Computed values

compound	symmetry	system	theory	remark	result
titanium silicon carbide (Ti3SiC2)	P63/mmc	magnesium diffusion via vacancies, substitutional on the Si site, paired with V_Si	optB86b-vdW on r2SCAN geometries	not checked against measurements; activation energies built on it missed their lab check	barrier to migration parallel to the (001) plane 1.08 eV; peak energy of the highest impurity–vacancy exchange step, measured from the most strongly bound impurity–vacancy pair 1.08 eV
adsorbed 3-atom Au cluster on hydroxylated monoclinic-phase HfO2(-111) carrying 2.3 terminal and 2.3 bridging OH per nm²	-	lowest-energy geometry found, no chemical reaction with the support	r2SCAN+rVV10	this method missed its lab check	cluster binding energy per atom vs. separated adatoms on the surface (positive = bound) 1.07 eV; reaction energy for cluster(N) → cluster(N−1) + isolated adatom, all adsorbed 0.70 eV; energy per metal atom referenced to the bulk phase of the metal 1.47 eV; average energy per atom needed to remove all atoms of the cluster from the surface to vacuum as free atoms 2.35 eV
amorphous Al2O3	-	one triplet O2 molecule, at one cell's lowest site, centred 2.31 Å from the nearest atom of the undisturbed glass, closest contact O to Al 2.39 Å	PBE0-D3(BJ) on r2SCAN+rVV10 geometries	not checked against measurements; a learned potential made the glass; the search can miss sites where the gas takes an electron or reacts	ΔE_sol (free gas → dissolved state, negative if exothermic) 0.72 eV
hydrogenated amorphous silicon carbonitride (SiCN:H) with 21% H (modelled as Si46N32C26H28)	-	reaction Si-H + HBr → Si-Br + H2 of one molecule with one Si-H bond, at one 1.49 Å bond picked for a low product, with the attacked Si bonded to 1 H, 2 N and 1 C, and the leaving H to 1 Si	r2SCAN+rVV10	this method missed its lab check on reaction energies; the glass is a bond-switching model; this glass's gap and easiest reactions may be those of defects	Gibbs free energy of reaction at 25 °C with the byproduct released to the gas phase and each gas at 1 bar -1.13 eV; Gibbs free energy of reaction at 400 °C with the byproduct released to the gas phase and each gas at 1 bar -1.04 eV; Gibbs free energy of reaction at 900 °C with the byproduct released to the gas phase and each gas at 1 bar -0.95 eV
the reaction HfH(cyclo[CCHCHCHCH])Cp(NH)* → HfHCp(NH)* + cyclo[CCHCHCHCH]* on Hf/N-terminated HfN(100)	-	-	RPBE//rev-vdW-DF2	this method puts whole depositions too far uphill	surface reaction energy ΔE, each adsorbate in its own cell 0.79 eV
TiN(100) after 8.4 per nm² N-to-3 F replacements on the bare surface	-	recoil ejection of F from the surface, outward normal impulse on an outermost fluorine atom bound to 1 surface titanium atom, 0.71 nm² simulation cell at 0 K	r2SCAN+rVV10 on r2SCAN geometries	not checked against measurements	energy cost of removing a neutral fluorine atom with all atomic positions fixed 6.33 eV
ordered In0.25Al0.75P	P-43m	Nb_{In} defect, ordered phase of the alloy	DD-RSH-CAM	-	max. stable charge state q 2 e
β-Si3N4(10-10) with 4.5 NH2 and 4.5 NH per nm²	-	band of the N-H stretch of weakly hydrogen-bonded NH bonded to Hf and Si (one mode per cell) at the reacting site after the step N-H* + Hf(NMe2)4 → N-Hf(NMe2)3* + HNMe2, 1.3 nm² cell	PBEsol	not checked against measurements; the product may have lower forms	out-of-plane IR intensity per cell 0.6 km/mol